Simulation summary

monoclinic Sn₆In₆P₂N (C2/m); DFT (PBEsol); heat of formation 0.07 eV per atom